Relaxed structures from a DFT study of Ge on Al's site next to Hf on Al's site in Al2O3 (R-3c)

They can include metastable forms and reference structures, such as a clean host or a free molecule. Learned potentials proposed many of the starting structures, and made any amorphous part.

A periodic cell (Al74GeHfO114), relaxed in HSE06:
190
Lattice="4.7529 10.9763 -4.3267 7.1293 -9.6043 -4.3267 -11.8822 -1.372 -4.3267" pbc="T T T"
O -0.731 -1.484 -11.902
O 1.649 0.113 -11.891
O -0.918 1.371 -11.896
Al -0.002 -0.007 -11.055
Al -0.002 -2.747 -10.577
Al -2.374 1.374 -10.574
Al 2.376 1.372 -10.561
O 3.092 -2.867 -9.753
O 0.72 -1.27 -9.751
O 5.492 1.259 -9.751
O -1.654 2.872 -9.753
O 0.916 4.127 -9.751
O -1.644 -5.371 -9.728
O -3.818 -4.126 -9.739
O 0.913 -4.121 -9.736
O -1.65 -2.856 -9.736
O -4.026 -1.267 -9.745
O 5.492 -1.26 -9.749
O -1.462 -0.011 -9.749
O 3.301 0.002 -9.733
O -4.019 1.26 -9.731
O 0.727 1.256 -9.733
O 3.1 2.859 -9.733
O -3.823 4.123 -9.733
O -1.649 5.386 -9.736
Al -4.751 -5.487 -8.888
Al 0 -5.485 -8.886
Al -2.383 -1.374 -8.901
Al 2.372 -1.384 -8.917
Al 7.133 -1.377 -8.901
Al 4.764 2.747 -8.917
Al -4.733 2.754 -8.887
Al -0.009 2.753 -8.917
Al -2.374 6.859 -8.886
Al -4.752 -8.228 -8.395
Al -2.378 -4.118 -8.415
Al 2.371 -4.135 -8.422
Al -4.761 0.008 -8.419
Al -0.019 0.002 -8.417
Al 4.76 -0.017 -8.417
Al 9.507 0 -8.415
Al -2.391 4.13 -8.422
Al 2.387 4.131 -8.417
Al -4.758 8.232 -8.395
O 3.852 -1.457 -7.657
O -0.812 1.508 -7.657
O 4.088 4.065 -7.657
O -0.923 -9.604 -7.565
O -3.104 -8.345 -7.565
O -0.731 -6.75 -7.569
O -5.481 -6.748 -7.567
O -3.297 -5.485 -7.575
O 1.451 -5.496 -7.573
O -5.48 -4.237 -7.569
O -0.734 -4.231 -7.572
O 4.024 -4.243 -7.578
O 1.632 -2.687 -7.573
O -3.111 -2.639 -7.577
O 6.421 -2.646 -7.582
O -5.664 -1.384 -7.577
O -0.938 -1.37 -7.573
O 8.593 -1.374 -7.577
O 1.621 -0.214 -7.598
O -3.126 -0.122 -7.582
O 6.408 -0.127 -7.573
O -5.482 1.494 -7.571
O 4.127 1.512 -7.598
O 8.783 1.481 -7.572
O -3.311 2.753 -7.578
O 1.379 2.819 -7.598
O 6.263 2.758 -7.573
O -5.477 4.014 -7.565
O -0.767 4.046 -7.573
O 8.786 4.005 -7.573
O -7.85 5.605 -7.569
O -3.109 5.607 -7.573
O 1.658 5.614 -7.573
O -5.675 6.86 -7.567
O -0.921 6.867 -7.572
O -3.105 8.124 -7.569
Al -7.123 -6.862 -6.729
Al -2.382 -6.855 -6.729
Al 2.371 -6.866 -6.729
Al -4.753 -2.756 -6.731
Al 4.78 -2.767 -6.745
Al -0.024 -2.748 -6.733
Al 9.516 -2.737 -6.731
Al -7.101 1.411 -6.694
Al -2.411 1.359 -6.745
Al 7.144 1.354 -6.733
Al -4.756 5.495 -6.729
Al 0.008 5.511 -6.733
Al 4.758 5.524 -6.745
Al -2.37 9.606 -6.729
Hf 2.376 1.372 -6.409
Al 2.379 -9.603 -6.251
Al -4.756 -5.485 -6.251
Al 2.388 -1.518 -6.298
Al -2.404 -1.382 -6.26
Al 7.151 -1.39 -6.26
Al -0.133 2.807 -6.298
Al 4.873 2.828 -6.298
Al 2.381 6.888 -6.26
Al 0 -5.491 -6.248
Al 4.741 -5.492 -6.248
Al -7.11 -1.381 -6.217
Al -9.508 2.766 -6.217
Al -4.751 2.756 -6.248
Al -2.38 6.862 -6.248
Al 7.138 6.852 -6.248
O 3.329 -0.206 -5.552
O 0.533 1.336 -5.553
O 3.266 2.987 -5.552
O 3.112 -8.125 -5.409
O 0.936 -6.864 -5.426
O 5.667 -6.86 -5.4
O -1.656 -5.589 -5.422
O 3.105 -5.611 -5.406
O 7.851 -5.595 -5.385
O -8.775 -4.01 -5.4
O -4.026 -4.003 -5.409
O 0.724 -4.01 -5.404
O 5.493 -4.03 -5.412
O -6.206 -2.751 -5.402
O 3.317 -2.823 -5.421
O -1.462 -2.74 -5.418
O -8.776 -1.485 -5.399
O -4.041 -1.491 -5.413
O 0.731 -1.491 -5.401
O 5.537 -1.545 -5.404
O -6.395 0.114 -5.385
O -1.731 0.094 -5.404
O -8.585 1.375 -5.399
O -3.861 1.374 -5.412
O 5.678 1.379 -5.401
O -6.399 2.638 -5.4
O -1.728 2.655 -5.421
O -4.036 4.233 -5.406
O 0.719 4.228 -5.401
O 5.539 4.285 -5.421
O -1.459 5.494 -5.404
O 3.322 5.568 -5.404
O 0.733 6.752 -5.418
O 5.496 6.772 -5.412
O 3.105 8.361 -5.413
O 0.921 9.604 -5.409
Al 4.75 -8.234 -4.559
Al -2.375 -4.11 -4.574
Al 2.374 -4.138 -4.56
Al 4.819 -0.07 -4.578
Al -4.754 -0.002 -4.561
Al -0.094 -0.022 -4.578
Al -2.395 4.129 -4.56
Al 2.404 4.209 -4.578
Al 4.751 8.234 -4.561
Al -9.506 0 -4.544
Al 2.395 -6.855 -4.095
Al 4.755 -2.771 -4.092
Al -4.754 -2.742 -4.088
Al 0.01 -2.741 -4.092
Al -7.127 1.369 -4.069
Al -2.401 1.384 -4.092
Al -0.003 5.478 -4.092
Al 4.775 5.504 -4.092
Ge 2.376 1.372 -3.853
O 1.662 -5.369 -3.251
O -0.92 -4.093 -3.255
O 3.838 -4.124 -3.238
O 1.657 -2.86 -3.245
O -3.107 -2.847 -3.25
O -5.479 -1.262 -3.248
O -0.744 -1.263 -3.25
O 4.038 -1.275 -3.229
O 1.413 -0.059 -3.158
O -3.306 0.004 -3.242
O -5.481 1.26 -3.24
O -0.747 1.257 -3.229
O 4.097 1.254 -3.158
O -3.115 2.855 -3.238
O 1.618 2.922 -3.158
O -0.93 4.11 -3.245
O 3.838 4.135 -3.229
O 1.654 5.392 -3.25
Al -2.388 -1.366 -2.404
Al 2.395 -1.416 -2.367
Al -0.049 2.75 -2.367
Al -0.018 -0.013 -1.89
O 0.919 -1.38 -1.058
O -1.657 -0.11 -1.075
O 0.725 1.482 -1.072

A periodic cell (Al74GeHfO114, charge -1, net moment 1 μB), relaxed in HSE06:
190
Lattice="4.7529 10.9763 -4.3267 7.1293 -9.6043 -4.3267 -11.8822 -1.372 -4.3267" pbc="T T T"
O -0.724 -1.497 -11.901
O 1.655 0.105 -11.903
O -0.915 1.342 -11.923
Al 0.011 -0.015 -11.055
Al 0.002 -2.754 -10.575
Al -2.38 1.285 -10.584
Al 2.4 1.358 -10.588
O -1.637 -5.378 -9.741
O -3.819 -4.115 -9.742
O 0.924 -4.112 -9.724
O -1.644 -2.865 -9.731
O 3.106 -2.852 -9.723
O -4.034 -1.28 -9.724
O 0.74 -1.284 -9.736
O 5.475 -1.255 -9.721
O -1.437 -0.072 -9.742
O 3.308 -0.003 -9.736
O -4.052 1.23 -9.722
O 0.786 1.205 -9.726
O 5.48 1.257 -9.737
O 3.115 2.848 -9.746
O 0.959 4.109 -9.721
O -1.481 2.508 -9.631
O -4.219 4.143 -9.631
Al -4.704 -5.486 -8.904
Al 0.007 -5.489 -8.895
Al -2.38 -1.389 -8.89
Al 2.383 -1.374 -8.896
Al 7.123 -1.379 -8.895
Al -4.878 2.685 -8.853
Al 0.113 2.666 -8.853
Al 4.738 2.73 -8.897
Al -2.367 6.998 -8.853
Hf -2.377 4.116 -8.849
Al -4.705 -8.268 -8.428
Al -2.342 -4.097 -8.411
Al 2.378 -4.114 -8.415
Al -4.747 -0.013 -8.416
Al 0.001 -0.032 -8.407
Al 4.753 -0.007 -8.414
Al 9.504 -0.04 -8.411
Al 2.383 4.129 -8.416
Al -4.769 8.232 -8.416
O -0.904 -9.606 -7.575
O -3.064 -8.368 -7.579
O -5.167 -6.731 -7.586
O -0.719 -6.747 -7.571
O 1.463 -5.491 -7.57
O -3.207 -5.433 -7.554
O -5.459 -4.206 -7.596
O -0.704 -4.222 -7.572
O 4.023 -4.232 -7.565
O -3.096 -2.621 -7.575
O 1.649 -2.633 -7.572
O 6.394 -2.638 -7.57
O -5.673 -1.362 -7.576
O -0.918 -1.388 -7.565
O 3.834 -1.369 -7.579
O 8.576 -1.396 -7.572
O -3.095 -0.116 -7.573
O 1.655 -0.126 -7.569
O 6.398 -0.121 -7.571
O 8.78 1.377 -7.554
O -5.525 1.451 -7.57
O 4.014 1.469 -7.575
O -3.374 2.678 -7.568
O 1.505 2.723 -7.57
O 6.166 2.721 -7.579
O 8.635 3.724 -7.586
O -0.634 3.973 -7.568
O 4.015 4.001 -7.576
O -7.874 5.604 -7.565
O 1.646 5.611 -7.573
O -3.125 5.698 -7.568
O -5.684 6.853 -7.573
O -3.112 8.175 -7.57
O -0.673 1.427 -7.497
O -5.558 3.985 -7.497
O -0.901 6.937 -7.497
Ge -7.13 -6.86 -7.217
Al -2.365 -6.863 -6.734
Al 2.38 -6.869 -6.737
Al 9.5 -2.753 -6.725
Al -4.747 -2.726 -6.728
Al 0.009 -2.744 -6.725
Al 4.742 -2.744 -6.737
Al -7.146 1.378 -6.722
Al -2.373 1.375 -6.738
Al 2.378 1.355 -6.722
Al 7.12 1.363 -6.734
Al -4.754 5.483 -6.738
Al -0.006 5.491 -6.738
Al 4.733 5.485 -6.728
Al -2.364 9.615 -6.722
Al 2.373 -9.613 -6.262
Al 0.005 -5.486 -6.253
Al -4.678 -5.447 -6.257
Al 2.37 -1.365 -6.262
Al 7.127 -1.378 -6.253
Al -7.131 -1.344 -6.261
Al -9.498 2.746 -6.262
Al 4.728 2.73 -6.261
Al 7.054 6.906 -6.257
Al 4.752 -5.488 -6.212
Al -2.37 -1.365 -6.249
Al -4.756 2.742 -6.239
Al 0.002 2.743 -6.239
Al -2.378 6.863 -6.239
Al 2.365 6.863 -6.249
O 3.088 -8.14 -5.448
O 0.91 -6.872 -5.414
O 5.681 -6.877 -5.397
O -1.629 -5.597 -5.398
O 3.085 -5.598 -5.397
O 7.881 -5.603 -5.448
O -8.792 -3.967 -5.395
O -3.973 -3.952 -5.415
O 0.718 -3.993 -5.416
O 5.49 -3.99 -5.397
O -6.19 -2.665 -5.399
O -1.451 -2.735 -5.404
O 3.287 -2.721 -5.448
O -8.779 -1.47 -5.419
O -4.013 -1.46 -5.409
O 0.722 -1.471 -5.414
O 5.475 -1.469 -5.414
O -6.405 0.123 -5.409
O -1.655 0.113 -5.397
O 3.1 0.113 -5.41
O -8.583 1.374 -5.41
O -3.837 1.373 -5.396
O 0.927 1.374 -5.394
O 5.661 1.365 -5.419
O -6.405 2.625 -5.394
O -1.655 2.635 -5.408
O 3.095 2.624 -5.409
O -4.021 4.231 -5.408
O 0.729 4.224 -5.396
O 5.402 4.205 -5.399
O -1.456 5.482 -5.408
O 3.27 5.488 -5.409
O 0.728 6.744 -5.397
O 5.407 6.768 -5.415
O 3.092 8.344 -5.404
O 0.912 9.594 -5.414
O -6.186 -5.279 -5.304
Al 4.729 -8.276 -4.577
Al -2.361 -4.11 -4.563
Al 2.349 -4.074 -4.577
Al -9.488 -0.005 -4.57
Al -4.756 0.008 -4.569
Al -0.004 0.008 -4.568
Al 4.747 0.019 -4.57
Al -2.377 4.116 -4.559
Al 2.37 4.11 -4.569
Al 4.738 8.243 -4.563
Al 2.32 -6.884 -4.101
Al -4.727 -2.726 -4.08
Al -0.035 -2.723 -4.085
Al 4.759 -2.684 -4.101
Al -7.125 1.376 -4.087
Al -2.381 1.373 -4.088
Al 2.369 1.374 -4.087
Al 0 5.485 -4.088
Al 4.723 5.502 -4.08
O 1.618 -5.368 -3.27
O 3.658 -3.853 -3.259
O 4.025 -1.213 -3.253
O -5.485 1.262 -3.253
O 1.648 2.852 -3.253
O -0.936 -4.114 -3.248
O -3.093 -2.844 -3.238
O 1.554 -2.805 -3.228
O -5.473 -1.247 -3.242
O -0.746 -1.242 -3.246
O -3.299 0.002 -3.246
O 1.448 0.007 -3.244
O -0.73 1.269 -3.243
O 4.017 1.277 -3.249
O -3.101 2.857 -3.238
O -0.925 4.119 -3.238
O 3.815 4.117 -3.242
O 1.647 5.376 -3.246
Al -2.383 -1.363 -2.399
Al 2.372 -1.36 -2.407
Al 0.004 2.752 -2.41
Al -0.005 0.004 -1.926
O 0.907 -1.356 -1.071
O -1.655 -0.125 -1.089
O 0.742 1.48 -1.088

A periodic cell (Al74GeHfO114, charge -2), relaxed in HSE06:
190
Lattice="4.7529 10.9763 -4.3267 7.1293 -9.6043 -4.3267 -11.8822 -1.372 -4.3267" pbc="T T T"
O -0.739 -1.485 -11.892
O 1.617 0.069 -11.862
O -0.932 1.374 -11.893
Al 0.009 -0.002 -11.048
Al 2.375 1.372 -10.736
Al 0.013 -2.739 -10.572
Al -2.363 1.373 -10.577
O 3.087 -2.859 -9.753
O -1.645 2.871 -9.753
O -1.641 -5.346 -9.731
O -3.821 -4.11 -9.725
O 0.915 -4.124 -9.737
O -1.64 -2.846 -9.736
O -4.001 -1.266 -9.749
O 0.716 -1.28 -9.719
O 5.487 -1.256 -9.747
O -1.457 -0.008 -9.747
O 3.302 0.011 -9.737
O -3.999 1.263 -9.732
O 0.733 1.25 -9.737
O 5.502 1.261 -9.719
O 3.091 2.856 -9.737
O -3.818 4.111 -9.737
O 0.908 4.135 -9.719
O -1.655 5.385 -9.737
Al -4.752 -5.488 -8.878
Al 0.006 -5.501 -8.891
Al -2.364 -1.366 -8.894
Al 2.378 -1.353 -8.914
Al 7.117 -1.363 -8.894
Al -4.724 2.747 -8.888
Al 0.014 2.732 -8.914
Al 4.734 2.737 -8.914
Al -2.393 6.86 -8.891
Al -4.712 -8.241 -8.374
Al -2.37 -4.124 -8.414
Al 2.366 -4.124 -8.426
Al -4.747 -0.007 -8.42
Al 0.016 0.01 -8.405
Al 4.735 0.01 -8.405
Al 9.508 0.01 -8.414
Al -2.379 4.129 -8.426
Al 2.376 4.097 -8.405
Al -4.768 8.273 -8.374
O 3.852 -1.45 -7.653
O -0.807 1.505 -7.653
O 4.082 4.062 -7.653
O -5.483 -6.75 -7.563
O -0.722 -6.74 -7.566
O -3.295 -5.478 -7.565
O 1.455 -5.494 -7.577
O -5.478 -4.251 -7.567
O -0.727 -4.232 -7.577
O 4.007 -4.229 -7.575
O 1.632 -2.69 -7.573
O -3.082 -2.648 -7.57
O 6.414 -2.634 -7.578
O -5.568 -1.453 -7.591
O -0.933 -1.367 -7.571
O 8.585 -1.344 -7.57
O 1.632 -0.207 -7.558
O -7.49 -0.127 -7.578
O -3.114 -0.122 -7.578
O 6.402 -0.123 -7.571
O -5.429 1.51 -7.576
O 4.114 1.518 -7.558
O 8.78 1.487 -7.577
O -3.292 2.76 -7.575
O 1.379 2.805 -7.558
O 6.265 2.759 -7.573
O -5.469 4.02 -7.574
O -0.77 4.047 -7.573
O 8.782 4.008 -7.577
O -7.839 5.615 -7.567
O -3.111 5.602 -7.577
O 1.657 5.608 -7.571
O -5.673 6.86 -7.563
O -0.927 6.861 -7.577
O -3.102 8.111 -7.566
O -0.87 -9.609 -7.535
O -3.127 -8.296 -7.535
Al -7.121 -6.867 -6.735
Al -2.384 -6.867 -6.721
Al 2.365 -6.865 -6.735
Al -4.712 -2.791 -6.729
Al -0.023 -2.754 -6.735
Al 4.774 -2.754 -6.743
Al 9.525 -2.684 -6.729
Al -7.057 1.422 -6.721
Al -2.397 1.358 -6.743
Al 7.148 1.359 -6.735
Al -4.753 5.5 -6.735
Al 0.001 5.512 -6.735
Al 4.749 5.512 -6.743
Al -2.38 9.614 -6.721
Al -0.008 -5.501 -6.251
Al 2.378 -1.508 -6.305
Al -7.033 -1.393 -6.267
Al -2.393 -1.384 -6.253
Al 7.146 -1.379 -6.253
Al -9.537 2.839 -6.267
Al -0.12 2.81 -6.305
Al 4.869 2.814 -6.305
Al -2.385 6.873 -6.251
Al 2.373 6.88 -6.253
Al 2.364 -9.594 -6.246
Al -4.757 -5.503 -6.246
Al 4.723 -5.476 -6.249
Hf 2.375 1.372 -6.2
Al -4.729 2.763 -6.25
Al 7.133 6.829 -6.25
O 3.326 -0.227 -5.519
O 0.515 1.348 -5.519
O 3.285 2.995 -5.519
O 3.113 -8.12 -5.411
O 0.931 -6.872 -5.426
O 5.641 -6.833 -5.41
O -1.657 -5.595 -5.42
O 3.091 -5.609 -5.41
O 7.847 -5.584 -5.373
O -8.787 -4.045 -5.41
O -4.022 -4.017 -5.41
O 0.715 -4.029 -5.405
O 5.488 -4.019 -5.411
O -6.187 -2.767 -5.404
O -1.474 -2.763 -5.423
O 3.307 -2.824 -5.422
O -8.702 -1.592 -5.401
O -4.027 -1.497 -5.399
O 0.702 -1.528 -5.43
O 5.533 -1.536 -5.405
O -6.384 0.111 -5.374
O -1.722 0.092 -5.405
O -3.85 1.372 -5.411
O 5.724 1.373 -5.43
O -8.531 1.494 -5.4
O -6.364 2.647 -5.41
O -1.724 2.663 -5.422
O -4.029 4.243 -5.41
O 0.7 4.271 -5.43
O 5.544 4.277 -5.422
O -1.472 5.511 -5.405
O 3.315 5.561 -5.405
O 0.719 6.773 -5.423
O 5.488 6.764 -5.411
O 3.092 8.352 -5.399
O 0.907 9.608 -5.41
Al -9.507 0 -5.336
Al 4.759 -8.219 -4.565
Al -2.379 -4.13 -4.568
Al 2.363 -4.143 -4.561
Al -4.755 -0.001 -4.551
Al -0.07 -0.041 -4.568
Al 4.822 -0.039 -4.568
Al -2.394 4.141 -4.561
Al 2.374 4.197 -4.568
Al 4.751 8.234 -4.551
Al 2.387 -6.865 -4.1
Al 4.755 -2.767 -4.096
Al -4.764 -2.747 -4.088
Al -0.01 -2.746 -4.093
Al -2.398 1.381 -4.096
Al 0.002 5.497 -4.093
Al 4.77 5.502 -4.096
Al -7.159 1.34 -4.047
Ge 2.375 1.372 -3.466
O -0.927 -4.103 -3.251
O -0.852 -1.312 -3.264
O 1.257 -0.311 -3.251
O 1.477 3.182 -3.251
O 1.664 5.51 -3.264
O 1.658 -5.39 -3.248
O 3.838 -4.134 -3.247
O -3.13 -2.868 -3.243
O 1.644 -2.914 -3.249
O -5.475 -1.268 -3.239
O 4.05 -1.289 -3.232
O -3.321 0.009 -3.24
O -5.483 1.263 -3.237
O -0.766 1.253 -3.232
O -3.125 2.859 -3.247
O -0.971 4.148 -3.249
O 3.843 4.153 -3.232
Al 2.382 -1.46 -2.394
Al -2.439 -1.384 -2.402
Al -0.081 2.783 -2.394
Al -0.068 -0.074 -1.94
O -1.681 -0.119 -1.077
O 0.594 1.471 -1.074
O 0.911 -1.388 -1.047

A periodic cell (Al74GeHfO114), relaxed in DD-r2SCAN (32.2% exact exchange):
190
Lattice="4.7188 10.8976 -4.2966 7.0782 -9.5354 -4.2966 -11.797 -1.3622 -4.2966" pbc="T T T"
O -0.726 -1.473 -11.818
O 1.637 0.111 -11.806
O -0.911 1.36 -11.811
Al -0.002 -0.007 -10.975
Al -0.002 -2.728 -10.503
Al -2.357 1.364 -10.499
Al 2.359 1.362 -10.485
O -1.632 -5.333 -9.659
O -3.791 -4.098 -9.67
O 0.905 -4.092 -9.667
O -1.638 -2.835 -9.666
O 3.07 -2.846 -9.684
O -3.997 -1.259 -9.675
O 0.715 -1.262 -9.681
O 5.453 -1.252 -9.679
O -1.452 -0.011 -9.679
O 3.277 0.001 -9.663
O 0.722 1.247 -9.663
O -3.99 1.251 -9.661
O 5.453 1.25 -9.681
O 3.078 2.837 -9.663
O -1.641 2.85 -9.684
O -3.796 4.093 -9.663
O 0.909 4.097 -9.681
O -1.637 5.348 -9.667
Al 2.355 -1.374 -8.852
Al -0.009 2.733 -8.852
Al 4.73 2.727 -8.852
Al -4.716 -5.449 -8.824
Al 0 -5.446 -8.821
Al -2.366 -1.364 -8.836
Al 7.082 -1.367 -8.836
Al -4.699 2.734 -8.823
Al -2.357 6.809 -8.821
Al -2.361 -4.088 -8.355
Al 2.354 -4.106 -8.362
Al -4.728 0.008 -8.359
Al -0.018 0.002 -8.356
Al 4.725 -0.017 -8.356
Al 9.439 -0.001 -8.355
Al -2.374 4.1 -8.362
Al 2.37 4.101 -8.356
Al -4.718 -8.17 -8.336
Al -4.723 8.173 -8.336
O 3.826 -1.449 -7.603
O -0.808 1.497 -7.603
O 4.06 4.037 -7.603
O -0.915 -9.535 -7.51
O -3.082 -8.285 -7.51
O -5.441 -6.7 -7.513
O -0.726 -6.703 -7.515
O 1.441 -5.457 -7.519
O -3.273 -5.447 -7.521
O -5.441 -4.206 -7.515
O -0.729 -4.2 -7.517
O 3.996 -4.214 -7.524
O 1.62 -2.67 -7.518
O -3.09 -2.621 -7.522
O 6.375 -2.629 -7.527
O -5.626 -1.372 -7.521
O -0.932 -1.361 -7.518
O 8.533 -1.366 -7.522
O 1.608 -0.216 -7.541
O -3.105 -0.121 -7.527
O 6.362 -0.126 -7.518
O -5.445 1.482 -7.517
O 4.101 1.501 -7.541
O 8.72 1.469 -7.517
O -3.288 2.732 -7.524
O 6.22 2.738 -7.518
O 1.368 2.801 -7.541
O -5.438 3.986 -7.511
O -0.763 4.018 -7.518
O 8.723 3.977 -7.519
O -7.794 5.564 -7.515
O -3.087 5.566 -7.519
O 1.646 5.573 -7.518
O -5.634 6.811 -7.513
O -0.914 6.817 -7.517
O -3.083 8.066 -7.515
Al -7.071 -6.813 -6.68
Al -2.365 -6.806 -6.678
Al 2.354 -6.817 -6.68
Al -4.72 -2.736 -6.682
Al -0.024 -2.729 -6.684
Al 4.747 -2.748 -6.696
Al 9.448 -2.719 -6.682
Al -2.394 1.349 -6.696
Al 7.093 1.344 -6.684
Al -4.722 5.456 -6.68
Al 0.008 5.471 -6.684
Al 4.725 5.485 -6.696
Al -2.353 9.537 -6.678
Al -7.051 1.401 -6.645
Hf 2.359 1.362 -6.35
Al 2.371 -1.51 -6.254
Al -0.134 2.787 -6.254
Al 4.84 2.808 -6.254
Al 2.362 -9.535 -6.206
Al 0 -5.452 -6.203
Al 4.707 -5.454 -6.204
Al -4.721 -5.446 -6.206
Al -7.06 -1.372 -6.173
Al -2.387 -1.373 -6.216
Al 7.1 -1.381 -6.216
Al -9.439 2.745 -6.173
Al -4.718 2.737 -6.204
Al -2.363 6.812 -6.203
Al 2.364 6.84 -6.216
Al 7.088 6.803 -6.204
O 3.311 -0.214 -5.512
O 0.518 1.326 -5.512
O 3.248 2.975 -5.512
O 3.09 -8.068 -5.37
O 0.929 -6.816 -5.387
O 5.626 -6.812 -5.36
O 3.083 -5.571 -5.367
O -1.643 -5.549 -5.383
O -8.712 -3.981 -5.36
O -3.996 -3.976 -5.37
O 0.719 -3.982 -5.365
O 5.455 -4.003 -5.373
O 3.294 -2.806 -5.383
O -6.163 -2.732 -5.362
O -1.452 -2.72 -5.378
O -8.712 -1.473 -5.359
O -4.013 -1.48 -5.374
O 0.727 -1.48 -5.361
O 5.5 -1.536 -5.364
O -1.721 0.091 -5.364
O -8.525 1.365 -5.359
O -3.835 1.364 -5.373
O 5.636 1.369 -5.361
O -6.354 2.619 -5.36
O -1.718 2.636 -5.383
O -4.007 4.201 -5.367
O 0.714 4.196 -5.361
O 5.501 4.256 -5.383
O -1.449 5.454 -5.365
O 3.298 5.531 -5.364
O 0.729 6.703 -5.378
O 5.458 6.726 -5.373
O 3.084 8.301 -5.374
O 0.914 9.534 -5.37
O 7.796 -5.556 -5.348
O -6.35 0.112 -5.348
Al 4.716 -8.175 -4.524
Al -2.358 -4.081 -4.54
Al 2.358 -4.109 -4.527
Al 4.786 -0.072 -4.545
Al -9.438 0 -4.507
Al -4.721 -0.003 -4.527
Al -0.096 -0.023 -4.545
Al -2.378 4.099 -4.527
Al 2.387 4.181 -4.545
Al 4.717 8.175 -4.527
Al 2.378 -6.806 -4.066
Al 4.721 -2.752 -4.063
Al -4.72 -2.723 -4.059
Al 0.011 -2.721 -4.063
Al -2.385 1.373 -4.063
Al -0.003 5.437 -4.063
Al 4.741 5.464 -4.063
Al -7.076 1.359 -4.039
Ge 2.359 1.362 -3.82
O 1.651 -5.33 -3.227
O -0.912 -4.063 -3.231
O 3.811 -4.095 -3.214
O -3.084 -2.825 -3.226
O 1.646 -2.837 -3.221
O -5.44 -1.254 -3.224
O -0.735 -1.253 -3.225
O 4.009 -1.267 -3.204
O -3.282 0.003 -3.218
O -0.743 1.248 -3.204
O -5.442 1.251 -3.216
O -3.093 2.833 -3.214
O -0.921 4.079 -3.221
O 3.811 4.105 -3.203
O 1.641 5.349 -3.225
O 1.412 -0.048 -3.134
O 4.053 1.246 -3.134
O 1.612 2.887 -3.134
Al -2.37 -1.356 -2.385
Al 2.379 -1.406 -2.348
Al -0.048 2.729 -2.348
Al -0.018 -0.012 -1.876
O 0.913 -1.369 -1.051
O -1.644 -0.108 -1.066
O 0.72 1.47 -1.062
